Simulation summary

When the gas-phase electron-impact dissociative ionization CFClBr + e⁻ → Br⁺ + CFCl + 2e⁻ is calculated with CCSD(T)//ωB97X-D3(BJ) (remark: not checked against measurements), the thermochemical threshold Eth(0 K) is 13.44 eV.
When an O atom (bonded to 2 In, 1 Ga and 1 Zn; 3.19 Å from the defect) at an O vacancy (charge +2; the missing O was bonded to 2 In, 1 Ga and 1 Zn; nearest metals Zn at 1.8 Å, Ga at 2.5 Å, In at 2.6 Å, In at 2.7 Å and Zn at 3.5 Å) in a-In–Ga–Zn–O with cation ratio In:Ga:Zn = 4:2:3 is calculated with LAK on r²SCAN geometries (remark: such values missed their lab check; a learned potential made the glass; the structure isn't a minimum in HSE06), the ¹⁷O QCC (C_Q) is -1.44 MHz.